Computed values

Ca2SnTiO6 (P4/mmm)
functional: rigid-ion Morse (force field)
bulk modulus B0: 167 GPa

trigonal AlGaIn2N4 (P3m1, No. 156), under biaxial strain of +1% in the (0001) plane
functional: GGA-PBEsol
hole effective mass (harmonic mean over directions): 0.274 mₑ
E(ε) − E(0): 2.289 meV atom⁻¹
average in-plane stress (tensile positive): 2.893 GPa

tetragonal MoTiN (I-4m2, No. 119), under biaxial strain of +0.8% in the (001) plane
functional: r²SCAN
volume: 12.0 Å^3/atom

KScHf2O6 (Amm2)
functional: r²SCAN
remark: doubtful
average electron effective mass: 2.27 mₑ